Computed values

## bare Co(0001), tetraisopropoxohafnium adsorbed, 1.47 nm² cell
r²SCAN+rVV10 results
molecular adsorption energy, E(surface + molecule) − E(surface) − E(molecule): -2.63 eV

## bare TiN(100), bis(ethylcyclopentadienyl)ruthenium adsorbed on a full inhibitor layer of pentanenitrile (bound by BuCN → C5H8N* + ½ H2; 2.8 per nm²), 1.78 nm² cell, gas at 10 Pa
transition-state theory on rev-vdW-DF2//r²SCAN+rVV10 results
remark: not checked against measurements; with estimated vibrations
lg θ_eq for molecular adsorption at 250 °C, with no reactions considered: -7.8